First-principles data

DFT-PBEsol gives a (100) slab of Hf2TiN (Immm, #71) (film thickness 11.3 Å) a density of states within about 0.2 eV of the Fermi level of 0.883 states/eV per atom.

DFT (r2SCAN) gives Mg4AlSn (P4/mmm) a volume of 24.9 Å³ per atom.

DFT (r2SCAN) predicts that a neutral Ge interstitial in Ge7S2Se2Te3 (Cm) (56-atom cell) has a theoretical gap between filled and empty levels of 0.000 eV.

DFT (r2SCAN) gives Cu substituting for Ru in Ru2AlSi (P4/mmm) (1 in 16) a lattice constant a of 2.934 Å, a lattice constant c of 5.907 Å, a mean distance from the doped site to its 14 nearest neighbours of 2.727 Å and a change in volume per atom of -0.016 %.

DFT-PBEsol predicts that a (010) slab of Au3Ag2CuIn2 (Cm, #8) (film thickness 6.0 Å) has a surface energy of 0.71 J/m².

DFT-PBEsol gives a (100) slab of Sr2Pd2Bi3 (C2/m, #12) (film thickness 15.9 Å) a surface energy of 0.51 J/m².

PBEsol+D3 gives a substitutional F impurity at the O site in La4O (Pm-3m, #221) (25% F substitution) a density of states within about 0.4 eV of the Fermi level of 1.043 states/eV per atom.

rVV10 predicts that SnPtS2Se2 (Cm) (remark: without LO-TO splitting) has a top optical phonon of 288 cm⁻¹.

r2SCAN+rVV10 gives a sheet of NbSe2IBr (P-1) (4 layers) a theoretical band gap of 1.17 eV.

DFT (r2SCAN) predicts that a (110) slab of MoPd8 (I4/mmm, #139) (film thickness 5.8 Å) has a surface energy of 1.58 J/m².

r2SCAN+SOC gives a substitutional Zr impurity at the Hf site (next to 12 Al, 1 Hf and 3 Ti) in ordered Hf0.75Ti0.25Al2 (R3m, #160) (substitution level 1/12) (remark: doubtful: it includes the strain energy of another functional's geometry) a substitution energy of -0.29 eV.

DFT-PBEsol gives GaAlNP (P3m1, #156) an energy of formation of -0.41 eV per atom.

r2SCAN+D3(BJ) gives a neutral missing Re atom in ZrReSe4 (P-1, #2) (36-atom supercell) a density of states within about 0.4 eV of the Fermi level of 0.427 states/eV per atom.

r2SCAN+SOC predicts that a substitutional La impurity at the Y site (next to 2 Al, 10 Y and 1 Zn) in Y8ZnAl2 (P-1, #2) (substitution level 1/24) has a density of states within about 0.4 eV of the Fermi level of 0.962 states/eV per atom.

DFT-PBEsol gives Nb3W2Mo3 (P-1) (remark: doubtful: it relaxed to a cell whose proportions differ from the given one's by over 8%) an energy of formation of -0.12 eV per atom.

hybrid DFT (HSE06) gives a substitutional P impurity at the N site in Ti3Ga2N (P4132, #213) (substitution level 1/4) a density of states within about 0.4 eV of the Fermi level of 0.482 states/eV per atom.